Simulation summary

Crystal; Space group; Case; Theory; Remark; Substitution energy [eV]
PbO₂ (lead dioxide); Pnma, No. 62; Si on the O site (Si_O) (4-fold site), 1 in 16; r2SCAN; -; -4.26
Ga7As3Sb4; Cm; Si substituting for Ga (site 5 of 7), 1 in 21; BEEF-vdW; doubtful; 0.98
Hf₂SnS₅Se; P3m1, No. 156; Te on the Se site (Te_Se), 1 in 4; HSE06+D3(BJ); doubtful: it includes the strain energy of another functional's geometry; 1.01
Sc₄Sb₂AsTe; P2/m, No. 10; Co on the As site (Co_As), 1 in 4; r2SCAN; -; 4.61
infinite-layer SrCuO₂; P4/mmm, No. 123; W on the Cu site (W_Cu), 1 in 8; PET-OMAD-S (machine-learned potential); -; -2.28
Sr₄SbP₂; I4̄2d, No. 122; In on the Sb site (In_Sb), 1 in 4; optB88-vdW; doubtful: it includes the strain energy of another functional's geometry; 1.09
CaZrMn4Si4; P4/mmm; Ta substituting for Zr, 1 in 4; PBEsol; -; 1.59
La2PtCu3Al4; C222; Hg substituting for Al (site 2 of 3), 1 in 12; MS-B86bl; doubtful: it includes the strain energy of another functional's geometry; 0.44
Ba₂Cu₄GeSb₃; C222, No. 21; As on the Sb site (As_Sb) (4-fold site), 1 in 9; r2SCAN; -; -0.11
TaNbWCo₉; C2, No. 5; Ti on the Nb site (Ti_Nb), 1 in 4; HSE06; doubtful: it includes the strain energy of another functional's geometry; -0.79
YScHf₂P₄; P2/m, No. 10; Sb on the P site (Sb_P) (next to 3 Hf, 1 Sc and 2 Y), 1 in 16; r2SCAN; -; 2.14
pyrochlore calcium pyroniobate; -; Te on the Ca site (Te_Ca), 1 in 8; SevenNet-l3i5 (machine-learned potential); -; 6.19
ordered Ge₀.₇₅Si₀.₂₅; Pmc2₁, No. 26; As on the Ge site (As_Ge) (site 3 of 3), 1 in 24; HSE06; doubtful: it includes the strain energy of another functional's geometry; 0.69
Nb₂C (diniobium carbide); P3̄m1, No. 164; Au on the Nb site (Au_Nb), 1 in 18; rVV10; doubtful: it includes the strain energy of another functional's geometry; 2.45
TiTe (titanium monotelluride); Pnma, No. 62; Br on the Te site (Br_Te), 1 in 16; r2SCAN; -; 0.31
Mg₂Au₉Zn; P4/mmm, No. 123; Hg on the Au site (Hg_Au) (site 1 of 4), 1 in 18; PBEsol; -; 0.40
Hf₅Si₃; P6₃/mcm, No. 193; Be on the Si site (Be_Si), 1 in 12; PBEsol; -; 1.96
TaWSSe3; P-3m1; I substituting for Se (site 2 of 3), 1 in 18; r2SCAN; doubtful: it includes the strain energy of another functional's geometry; 0.52
calcium metagermanate perovskite; Pnma, No. 62; Na on the Ca site (Na_Ca), 1 in 8; PBEsol; -; 4.99
MgZr₂In; P4/mmm, No. 123; Sn on the In site (Sn_In), 1 in 8; LDA; doubtful: it includes the strain energy of another functional's geometry; -0.39
Fe₃Al₄; I4/mmm, No. 139; Cr on the Fe site (Cr_Fe) (9-fold site), 1 in 15; MACE-MPA-0 (machine-learned potential); -; 0.46
BaIrGe; P4/nmm, No. 129; As on the Ge site (As_Ge), 1 in 16; HSE06; -; -0.49
SrMg₂AuGa; I4mm, No. 107; Ag on the Mg site (Ag_Mg), 1 in 10; PET-OMAD-S (machine-learned potential); -; 0.18
HfSiC2; P63mc; Sb substituting for Si (site 2 of 2), 1 in 12; r2SCAN; -; 1.89
monoclinic zirconia; P2₁/c, No. 14; Ce on the Zr site (Ce_Zr), 1 in 8; PBEsol; -; 0.81
HfAsP; P4/nmm, No. 129; Sc on the Hf site (Sc_Hf), 1 in 8; optB88-vdW; doubtful: it includes the strain energy of another functional's geometry; -0.02
CsRb4Br5; Immm; K substituting for Rb (site 2 of 2), 1 in 12; HSE06; doubtful: it includes the strain energy of another functional's geometry; 0.06
NiAl₃ (nickel trialuminide); Pmmm, No. 47; Co on the Ni site (Co_Ni), 1 in 8; r2SCAN; doubtful; 0.26
CdGaSbTe; R3m, No. 160; Sn on the Ga site (Sn_Ga), 1 in 7; PBEsol; doubtful; 0.72
ordered Ge₀.₃₇₅Si₀.₆₂₅; P4̄m2, No. 115; P on the Si site (P_Si) (next to 2 Ge and 2 Si), 1 in 20; PET-OMat-S (machine-learned potential); -; 0.14
Y₂Pt₃ZnGa₄; C222, No. 21; Ni on the Pt site (Ni_Pt) (4-fold site), 1 in 9; r2SCAN+rVV10; -; 1.15
Ca₃VN₃; Cmcm, No. 63; Pb on the vanadium site (Pb_V), 1 in 4; WC; doubtful: it includes the strain energy of another functional's geometry; 4.33